First-principles data

We ran r2SCAN+rVV10 on the reaction MoO2Br2 → MoO2* + Br* + Br* (in which further bonds part too) on clean C54-TiSi2(001) (slab cell with a surface area of 1.57 nm²) (remark: its electronic state is in doubt; other bonds change too; the slab has a lower form) and found that its Mo–Br separation at the saddle point for the bond that breaks is 2.94 angstrom, its lower bound on the imaginary frequency of the transition state is 76 cm-1 and its zero-point energy correction to the transition-state energy relative to the separated reactants is 0.01 eV.
We ran DFT-r2SCAN on an H on metal at an O vacancy holding two H (charge 0) in amorphous InGaZnO4 (remark: such values missed their lab check, which had only other elements; a learned potential made the glass; some sites aren't minima in HSE06; some sites include a lasting rearrangement of the glass) and found that its size of the quadrupole coupling C_Q of ²H (mean over the 6 sites where it's bonded to 1 In and 1 Zn) is 0.058 MHz and its size of the quadrupole coupling C_Q of ²H (mean over the 5 sites where it's bonded to 2 Zn) is 0.060 MHz.
When a surface C atom (bonded to 3 H, and to O of the adsorbate; 2.7 Å above the adsorbate-free surface's top heavy atom) beside reacted RuO4 (turned into CH3O4Ru (with CH3 from the slab, on Si)) on a-SiO2 with CH3 bonded to surface Si at 4.1 groups/nm² (coverage = 0.69/nm2) is calculated with HSE06 ΔSCF on r2SCAN+rVV10 geometries (remark: its lab check passed, but had no case like this; one small patch, and a learned potential made the glass; other products may be lower), the binding energy Eb of the carbon 1s level with respect to the vacuum level of the surface without adsorbates (calibrated to one measured line) is 291.58 eV.
When an O atom (bonded to 3 Ga; 3.16 Å from the defect) at an O vacancy holding one H (charge -1; as H on metal; the missing O was bonded to 3 Ga; nearest metals Ga at 1.6 Å, In at 1.8 Å, Ga at 2.1 Å, Ga at 3.1 Å and Ga at 3.4 Å) in a-In-Ga-O (cation ratio In:Ga = 1:5) is calculated with DFT-r2SCAN (remark: such values missed their lab check; a learned potential made the glass; metals trap two of the electrons, and in HSE06 such forms are almost never as stable as charge +1), the nuclear quadrupole coupling constant C_Q of ¹⁷O is 5.27 MHz and the quadrupolar asymmetry parameter ηQ is 0.23.
When the reaction BuCCH → C6H9* + H* (by C-H scission; BuCCH = 1-hexyne) on OH-terminated amorphous Al2O3 (7.2 OH nm⁻²) (slab cell with a surface area of 1.11 nm²) is calculated with r2SCAN+rVV10 (remark: one patch of a glass that a learned potential made; the slab has a lower form), the length of the new H-O bond in the product is 0.98 angstrom and the length of the new C-Al bond in the product is 1.93 angstrom.
We ran LDA on PBEsol geometries on amorphous solid Cu80N20 (melt-quench model) (remark: some light atoms bonded to each other; partly a metal with trapped N2 molecules; its elements have begun to separate, so it may depend on the cell's size; not fully relaxed; a learned potential made the glass) and found that its DOS at EF is 0.27 states/(eV atom).
When CH3CHC adsorbed on N/Ti-terminated TiN(100) is calculated with rev-vdW-DF2, the d(C_ads–N_surf), shortest is 1.40 angstrom, the d(C_ads–Ti_surf), shortest is 2.11 angstrom, the longest C–C bond in the adsorbed species is 1.50 angstrom and the d_C–H of the adsorbed species is 1.10 angstrom.
We ran LAK on r2SCAN geometries on an In atom (bonded to 6 O; to 5 O without the defect; 3.42 Å from the defect) at an O vacancy (charge 0; the missing O was bonded to 3 In and 1 Ga; nearest metals Ga at 1.5 Å, In at 1.8 Å, In at 2.4 Å, In at 3.3 Å and Ga at 3.3 Å) in a-In-Ga-O (cation ratio In:Ga = 3:1) (remark: such values missed their lab check, which had only other elements; a learned potential made the glass; the sign means little, as η is near 1) and found that its ¹¹⁵In NQCC (C_Q) is 194 MHz.
When F in an interstitial position in tantalum mononitride (TaN) (P-6m2) (lowest-energy site, F coordinated by 3 Ta and 6 N, relative to gas-phase F2) is calculated with r2SCAN+rVV10 on rescaled r2SCAN geometries (remark: not checked against measurements), the solution energy without ZPE correction is 0.81 eV and the zero-point-corrected dissolution energy (zero-point term from r²SCAN) is 0.90 eV.
We ran r2SCAN+rVV10 on bare buckled-dimer Si(100), p(2×2) cell, following chlorine adsorption to 1.7 × 10¹⁴ cm⁻² (A = 1.18 nm² per surface cell) (remark: from a provisional projection) and found that its ⟨ICOHP⟩ of intact Si–Si back bonds, before modification, surface Si sites taking up 1 added Cl is -5.59 eV and its ⟨ICOHP⟩ of intact Si–Si backbonds, after modification, surface Si with 1 added Cl is -5.28 eV.
When the band of the bend of H bonded to Ge and Si (the lower in wavenumber of 2 such; one mode per cell) at the reacting site after the step SiH3* → SiH* + H2(g) (at two bonded surface atoms (Ge-SiH3 and Ge-H)) on Ge(110) slab with H atoms on the remaining surface sites (A_cell = 1.4 nm²) is calculated with r2SCAN+rVV10 (remark: not checked against measurements; this method's intensities are noisy on Si and Ge, and weak ones by twofold or more; the product may have lower forms), the infrared band strength per cell for out-of-plane polarisation is 0.0 km/mol.
We ran r2SCAN+rVV10 on a parallel bilayer of HfS2 on GaS midway between AbbA BcA and AbbA CaB stacking (stacking notation starts at the bottom, capitals mark anions, common in-plane lattice imposed on the layers) (remark: not checked against measurements) and found that its stacking energy relative to AbbA BcA is 17.77 meV per unit cell, its vertical separation between the closest atomic planes of neighboring layers is 3.226 angstrom and its electrostatic potential offset between vacuum plateaus (top minus bottom) is -25.1 mV.
We ran HSE06 on r2SCAN geometries on InGaZnO4 (R3m) with Hf on 11.1% of the Ga sites (1.4×10²¹ cm⁻³) (crystal with Ga and Zn in separate layers, periodic array of neutral dopants, at the undoped r2SCAN lattice, no spin-orbit coupling) (remark: not checked against measurements) and found that its band velocity at the Fermi surface normalized to the undoped band's (corrected for the dopant array's band folding) is 1.01, its spectral weight of the band crossing EF after unfolding is 98 %, its contribution of hafnium orbitals to the band on the Fermi surface (FS) is 1.1 % and its projection of the pristine host band onto the atom the dopant replaces, at the Fermi surface is 1.8 %.
When Mg-substituted wurtzite ZnO (66.7% cation-site substitution) (zero external stress, random alloy modelled by one Mg32Zn16O48 SQS, no domain walls) is calculated with DFT-HSE06 (remark: not checked against measurements), the stiffness tensor element c11 is 207 GPa, the stiffness tensor element c12 is 108 GPa, the stiffness tensor element c13 is 97 GPa, the stiffness tensor element c33 is 171 GPa and the stiffness tensor element c44 is 54 GPa.
When tetragonal-phase (P4mm) PbTiO3(001) with SrO-terminated SrIrO3(001) top and bottom contacts shorted together (single-domain TiO2-terminated slab, 17 cation layers thick, cubic perovskite SrIrO3 constrained to the slab's in-plane lattice, abrupt contacts) is calculated with r2SCAN+rVV10 (remark: not checked against measurements), the out-of-plane lattice strain in the center of the film relative to bulk under the same in-plane strain is -3.5 % and the avg. out-of-plane polar cation–anion offset (bulk) is 0.41 angstrom.
We ran ωB97M-V/SMD//B3LYP-D4 with 12 explicit outer waters on the aqueous equilibrium [Hf(OH)4(H2O)2] + Cl⁻ + H⁺ ⇌ [HfCl(OH)3(H2O)2] + H2O (remark: not checked against measurements, and ωB97M-V/SMD's mean absolute error on binding constants is 1.8 log units) and found that its log K at 25 °C is 3.2 and its ΔG° of reaction at 25 °C is -18.5 kJ mol⁻¹.